First-principles data

trigonal Ge₇Si (P3m1, No. 156)
functional: DFT (PBE)
remark: doubtful: it includes the strain energy of another functional's geometry
ΔH_f: 0.03 eV per atom